Calculated properties

LAK on r²SCAN geometries predicts that an O vacancy holding one H (charge 0; as H on metal; the missing O was bonded to 1 In, 1 Ga and 2 Zn; nearest metals Ga at 1.6 Å, In at 2.0 Å, Zn at 2.6 Å, Zn at 2.7 Å and Zn at 2.7 Å) in amorphous multicomponent oxide with In, Ga and Zn cations in a mole ratio of 5:1:6 (remark: not checked against measurements; a learned potential made the glass; it may ionize in a larger cell; this form is never the stable one in HSE06) has an rms width of the whole ESR spectrum from In, Ga and H hyperfine coupling of 173.1 mT, an RMS field spread σB of the whole In, Ga and H EPR hyperfine pattern about its center of gravity (largest single-nucleus contribution excluded) of 51.4 mT and a spin delocalization (participation ratio, fraction of the ~160-atom cell) of 0.061.